compound; space group; case; functional; remark; work function φ [eV]
ZrCaP(100); #129; t_film = 14.4 Å; PBEsol; -; 3.43
SnNi2La2(100); #127; t_film = 3.7 Å; r2SCAN+rVV10; -; 2.39
Zr12PS19Te4; -; nanosheet; AM05; doubtful; 5.98
Zr2Ti3Ni2; C2/m; (010) surface, 9.7 Å film; HSE06; -; 3.74
Au3LaGe(010); #8; t_film = 6.5 Å; HSE06; -; 3.67
La2SnSe5; -; (100) film, about 12 Å thick (on the ordered crystal's own axes), with S for the outermost Se; HSE06; -; 5.41
CrW4V5(110); #123; t_film = 4.3 Å; HSE06; -; 4.76
Bi4Sb2SeTe8; -; v_Bi^{0} (next to 2 Se and 4 Te) in a sheet, 30-atom supercell; PBEsol+D3(BJ); doubtful: the cell, or its vacuum, may be too small for this result; 5.30
AlRhIrMg(110); #216; t_film = 4.3 Å; optB88-vdW; -; 4.67
CaIrP; I41md; (110) surface, 11.7 Å film; vdW-DF2; -; 4.03
Heusler AlPd2Sc(110); #225; t_film = 6.7 Å; PBEsol; -; 4.12
Sc2PdAg; P4/mmm; (110) surface, 7.0 Å film; HSE06; -; 3.46
Zn2ZrSc(110); #225; t_film = 11.6 Å; HSE06; -; 4.02
Ag3Au2Y3(10-10); #189; t_film = 19.1 Å; r2SCAN; -; 3.43
CoSrSi(100); #129; t_film = 7.7 Å; r2SCAN+rVV10; -; 3.28
BaCaZn; P4/mmm; (110) surface, 8.2 Å film; r2SCAN; -; 2.63
CaRhSn2; Cmcm; (001) surface, 14.9 Å film; HSE06; -; 4.06
Bi3SbTe2(010); #15; t_film = 13.9 Å; HSE06; -; 3.71
Al6AuDy2Si4(10-11); #166; t_film = 3.6 Å; PBEsol; not the ground state; 4.22
YScAs; P4/nmm; (100) surface, 4.1 Å film; LDA; -; 3.43
InRuLa3; -; film with its surfaces parallel to the (10-10) planes, with a thickness of about 13 Å, orientation given in the ordered crystal's own axes; PBEsol; -; 2.98
NiPt5Co4(110); #123; t_film = 7.5 Å; r2SCAN; -; 5.09
InAu(10-10); #194; t_film = 3.7 Å; PBEsol; -; 4.07
Mo5V4Ta(101); #123; t_film = 9.0 Å; r2SCAN; -; 3.95
PdTa3(010); #65; t_film = 11.0 Å; r2SCAN; -; 4.54
Sn2Pd4ScY(11-20); #166; t_film = 4.6 Å; PBEsol; -; 3.62
W8Nb2Ta(001); #12; t_film = 20.6 Å; vdW-DF-cx; -; 3.35
ZnCu2IrSc4(10-10); #166; t_film = 4.0 Å; rev-vdW-DF2; -; 3.28
GaHf4GeC2(11-20); #187; t_film = 8.2 Å; r2SCAN; -; 3.39
Ni4TiP2(001); #136; t_film = 8.8 Å; PBEsol; -; 4.78
ZnZr4Hf(110); #123; t_film = 6.6 Å; PBEsol; -; 3.99
Cu4Mg2Ca(100); #139; t_film = 9.9 Å; HSE06; -; 3.84